Simulation summary

CsRbZrCl$_{6}$ (No. 216) / DFT-PBEsol / energy of mixing from Rb2ZrCl6 and Cs2ZrCl6 in the Fm-3m structure 1.404 meV/atom